DFT results

[TM] ZrNbAs (I4/mmm, tetragonal), -0.8% biaxial strain in the (001) plane (remark: doubtful): elastic strain energy = 2.569 meV per atom
[r2SCAN+D3(BJ)] Ga6Se5S (P3m1, trigonal), +0.8% uniaxial strain along [1-100]: elastic strain energy = 0.462 meV per atom, uniaxial normal stress (compression negative) = 0.768 GPa
[BEEF-vdW] RbLiZnF6 (P312, trigonal), -0.75% uniaxial strain along [0001]: elastic strain energy = 0.162 meV per atom, uniaxial normal stress (compression negative) = -0.159 GPa
[PET-MAD-S 1.6 (machine-learned potential)] gamma-WO3, +1% uniaxial strain along [010]: elastic strain energy = 0.161 meV per atom, uniaxial normal stress (compression negative) = 0.519 GPa
[Stillinger-Weber (force field)] Zn2Cd4SeTe5 (P3m1, trigonal), +1.5% biaxial strain in the (0001) plane: elastic strain energy = 4.028 meV per atom, ⟨σ∥⟩ (tension positive) = 1.373 GPa
[r2SCAN+D3(BJ)-ATM] Mg2Zn2SSe3 (P3m1), -1% uniaxial strain along [11-20]: elastic strain energy = 0.467 meV per atom, uniaxial normal stress (compression negative) = -0.645 GPa
[GGA-PBEsol] NaMgBN2 (I-4m2, tetragonal), -2.25% uniaxial strain along [001], other dimensions held: elastic strain energy = 2.532 meV per atom, uniaxial normal stress (compression negative) = -2.425 GPa
[WC] BaScGeF (P4/nmm, tetragonal), +1% biaxial strain in the (110) plane: elastic strain energy = 1.092 meV per atom, ⟨σ∥⟩ (tension positive) = 0.799 GPa
[EAM (force field)] full-Heusler TaFe2Al, +2.4% biaxial strain in the (110) plane, other dimensions held: elastic strain energy = 14.26 meV per atom, ⟨σ∥⟩ (tension positive) = 6.497 GPa
[MACE-MPA-0 (machine-learned potential)] Li2CdSnBr6 (R3, rhombohedral), -0.75% biaxial strain in the (10-10) plane: elastic strain energy = 0.372 meV per atom, ⟨σ∥⟩ (tension positive) = -0.279 GPa
[MACE-MPA-0 (machine-learned potential)] TaPd2 (Cmcm, orthorhombic), +1.6% biaxial strain in the (001) plane, other dimensions held (remark: doubtful): elastic strain energy = 12.91 meV per atom, ⟨σ∥⟩ (tension positive) = 7.678 GPa
[r2SCAN+rVV10] H6O2ICl (R3m, rhombohedral), -3% biaxial strain in the (0001) plane: elastic strain energy = 2.645 meV per atom, ⟨σ∥⟩ (tension positive) = -0.963 GPa
[HSE] L12 Mn3Ge (Pm-3m), +2% biaxial strain in the (001) plane, other dimensions held (remark: doubtful): elastic strain energy = 6.881 meV per atom, ⟨σ∥⟩ (tension positive) = 2.697 GPa
[r²SCAN] beta-TaNO (P21/c, monoclinic), +2% biaxial strain in the (001) plane, other dimensions held: elastic strain energy = 17.95 meV per atom, ⟨σ∥⟩ (tension positive) = 12.80 GPa
[r²SCAN] MgCa2F6 (P-31m), -3% uniaxial strain along [0001]: elastic strain energy = 1.982 meV per atom, uniaxial normal stress (compression negative) = -1.569 GPa
[r²SCAN] AgBC4N4 (P-43m, cubic), +1.5% uniaxial strain along [111]: elastic strain energy = 0.182 meV per atom, uniaxial normal stress (compression negative) = 0.207 GPa
[SevenNet-l3i5 (machine-learned potential)] Heusler HfPd2Sn (Fm-3m), +1.6% biaxial strain in the (001) plane, other dimensions held: elastic strain energy = 7.677 meV per atom, ⟨σ∥⟩ (tension positive) = 4.106 GPa
[optB88-vdW] LaAuSe2 (Pnnm), -3% biaxial strain in the (010) plane: elastic strain energy = 5.292 meV per atom, ⟨σ∥⟩ (tension positive) = -0.990 GPa
[PET-OMAD-S (machine-learned potential)] Y2O2Te (I4/mmm), -1.6% biaxial strain in the (110) plane: elastic strain energy = 6.239 meV per atom, ⟨σ∥⟩ (tension positive) = -3.672 GPa
[GFN1-xTB (tight binding)] GaAl3PAs3 (Amm2), +1.5% biaxial strain in the (001) plane: elastic strain energy = 2.545 meV per atom, ⟨σ∥⟩ (tension positive) = 1.210 GPa
[SevenNet-0 (machine-learned potential)] ZnTiO3 (P-1, triclinic), +2% biaxial strain in the (001) plane: elastic strain energy = 3.991 meV per atom, ⟨σ∥⟩ (tension positive) = 2.153 GPa
[PBEsol+D3(BJ)] Sr2IrH5 (I4mm, tetragonal), +3.6% uniaxial strain along [001], other dimensions held: elastic strain energy = 5.054 meV per atom, uniaxial normal stress (compression negative) = 3.426 GPa
[PET-OMAD-S (machine-learned potential)] Mg5SeTe4 (I-4m2, tetragonal), -3% biaxial strain in the (001) plane: elastic strain energy = 6.436 meV per atom, ⟨σ∥⟩ (tension positive) = -1.111 GPa
[GGA-PBEsol] chalcopyrite ZnGeAs2, +3.6% biaxial strain in the (001) plane, other dimensions held: elastic strain energy = 25.30 meV per atom, ⟨σ∥⟩ (tension positive) = 4.653 GPa